Calculated properties

wurtzite AlN (#186), Hf(Al)-Mg(Al) pair, charge +1, spin 1/2, about Cs symmetry, nucleus: Mg with 4 N at 1.99 to 2.18 Å, part of the defect, 2.18 Å from the atom with the most spin by HSE06 -> ²⁵Mg NQCC 19.1 MHz, EFG asymmetry parameter η 0.31, Voronoi spin population of the atom 0.028 electrons, site-projected net spin of s character (PAW sphere) -0.003 electrons, p-projected spin magnetization within the atom's PAW sphere 0.008 electrons, d-projected spin magnetization within the atom's PAW sphere 0.005 electrons
Nb₂N (#162), vacancy-assisted Sc migration, on Nb's site, paired with a vacancy of Nb by PBEsol on r²SCAN geometries (remark: not checked against measurements) -> impurity–vacancy binding energy (positive if attractive) -0.03 eV
loss of one F atom from adsorbed Al(C₂H₅)F₂ to the surface, forming Al(C₂H₅)F* and F*, on Al-terminated NiAl(100) by r²SCAN+rVV10//rev-vdW-DF2 (remark: the same calculation in rev-vdW-DF2 missed its lab check) -> Ea from the adsorbed reactant 0.56 eV, transition-state energy relative to the gas-phase reactant -2.38 eV
amorphous indium gallium zinc oxide with an atomic ratio of In:Ga:Zn = 2:1:3, O atom (bonded to 1 In, 1 Ga and 1 Zn; 3.95 Å from the defect) at interstitial H (charge -1; as a hydroxyl; nearest metals Zn at 2.5 Å, Ga at 2.7 Å, Zn at 2.7 Å, In at 2.9 Å and In at 2.9 Å) by LAK on r²SCAN geometries (remark: such values missed their lab check; a learned potential made the glass; it may ionize in a larger cell; metals trap two of the electrons, and in HSE06 such forms are almost never as stable as charge +1; includes a lasting rearrangement of the glass) -> nuclear quadrupole coupling constant C_Q of ¹⁷O 3.77 MHz
NH₃-promoted aqueous-phase hydrolysis of the Si-Ge linkage in the SiH₃-GeH₃ cluster representing SiGe, 3 further explicit waters, etchant at 1 mol/L, direct path with no adduct by ωB97M-V/SMD//B3LYP-D4 (remark: this method missed its lab check) -> electronic complexation energy (reactant complex minus separated reactants) -21.7 kJ/mol, electronic energy of the first transition state relative to the separated reactants (Si-O forms, Si-Ge breaks and H transfer) 37.2 kJ/mol, ΔE_elec(separated reactants → IM, bond cleaved, new group on the centre) -13.9 kJ/mol, electronic energy of the hydrogen-transfer transition state (TS2) referenced to the infinitely separated reactants 5.4 kJ/mol, electronic energy ΔE of the product complex referenced to the free reactants -80.8 kJ/mol
an O vacancy with added H and F near the interface of Al2O3 on GaN(0001), 0.8 Å into the amorphous Al2O3 from interface 1, the Ga face, (0001), of GaN against Al2O3 by r²SCAN (remark: one site in one model; the same calculation in HSE06 missed its lab check) -> +2/0 CTL relative to the GaN VBM 1.71 eV
BCl3 adsorbed on Si(111), with one F on each top Si atom, coverage 0.87 per nm², intact by RPBE-D3//r²SCAN+rVV10 (remark: not checked against measurements; an idealized termination; at best metastable, as a reacted form is lower in r2SCAN+rVV10) -> adsorption energy (negative if bound) -0.21 eV
clean (100)-oriented TiN surface, Cl atom (in AlCl2; bonded to Al, and to Ti of the surface; one of 2 alike) of the adsorbed product of the step AlCl3 → AlCl2* + Cl*, coverage 0.86 per nm² by RPBE ΔSCF on r²SCAN+rVV10 geometries (remark: not checked against measurements; the product may have lower forms) -> Cl 2p3/2 BE shift (after adding the work function of the surface without adsorbates, reference: Cl attached to Al in AlCl₃ vapor) -4.29 eV
BSG oxide with a 4:15 B-to-Si atomic ratio (simulation cell Si₃₀B₈O₇₂), reaction B-O + H2 → B-H + H-O of one molecule with one B-O bond, at one 1.37 Å bond picked as typical, with the attacked B bonded to 3 O, and the leaving O to 1 B and 1 Si at an angle of 118° to the bond by transition-state theory on r²SCAN+rVV10 (remark: not checked against measurements; the glass is a bond-switching model; the attacked bond doesn't fully break; no tunnelling or back reaction) -> lg A at 25 °C (prefactor A in s⁻¹, incl. ZPVE contribution) 12.1, log10(k/s⁻¹) at 400 °C, with the molecule already next to the bond 0.6, log₁₀ of the pseudo-first-order rate constant per bond in s⁻¹, in equilibrium with gas at 1 bar and 400 °C -9.7, lg A at 400 °C (prefactor A in s⁻¹, incl. ZPVE contribution) 12.1, log10(k/s⁻¹) at 900 °C, with the molecule already next to the bond 5.3, log₁₀ of the pseudo-first-order rate constant per bond in s⁻¹, in equilibrium with gas at 1 bar and 900 °C -2.8
a-Ga₂O₃, Ga atom (with a share of the trapped electrons; neighbours O at 1.85, 1.89 and 1.97 Å; nearest metal Ga at 2.44 Å; 5.19 Å from the defect) at interstitial H (charge -1; as a hydroxyl; nearest metals Ga at 2.4 Å, Ga at 2.5 Å, Ga at 2.6 Å, Ga at 2.6 Å and Ga at 2.9 Å) by HSE06 on r²SCAN geometries (remark: such values missed their lab check; a learned potential made the glass; metals trap two of the electrons; includes a lasting rearrangement of the glass) -> ⁷¹Ga quadrupolar coupling constant C_Q 28.2 MHz, EFG asymmetry parameter η 0.85
C migration along the coincidence-lattice interface of Ir(111) with Si-terminated 3C-SiC(111), matched at 4:3 surface cells, rotated by 30°, SiC strained by 1.9% and 1.9% by PBEsol (remark: the same calculation in r2SCAN missed its lab check; an idealized interface) -> substitutional C energy relative to the most stable C site there 1.20 eV, energy difference between interstitial C and the most stable state of C there 0.00 eV
aqueous-phase scission of the tin–oxygen bond in Sn(OH)F₂-OSn(OH)₃ (a molecular model for SnO₂) by HCl, 3 further explicit waters, etchant at 1 mol/L, its parts already together, a path on which the metal first binds the new group by r²SCAN-D4/SMD//B3LYP-D4 (remark: this method missed its lab check; the change with temperature is unreliable; the metal has fewer neighbors than in many solids, so may react far more easily than its film; the metal may hold too few waters; ωB97M-V's barriers on metals are below measured ones; forms with a further bridge, which can be much lower, were left out) -> log10 of the Eyring rate constant per bond (s⁻¹) at 80 °C and 1 M preassociated etchant 4.1